Task: estimate the rigid-ion Morse (force field) result for MgO4Zn3 (I-42m) (-0.5% uniaxial deformation along [100]).
Answer: average volume per atom 11.8 Å3/atom

Q: What does DFT (PBEsol) give for CoSb2-type iridium pernitride (-2.4% (010) biaxial strain)?
A: The average volume per atom is 8.7 Å3/atom.

Q: What does WC give for Hf2PtV3 (R-3m)?
A: The electronic DOS in a window of about ±0.2 eV centered on the Fermi energy is 0.840 states/eV per atom.

Q: What does DFT (PBEsol) give for As4Ba3Cd2Hg2 (P-3m1)?
A: The frequency of the lowest Γ-point optical mode (negative values denote imaginary frequencies) is 32.78 1/cm.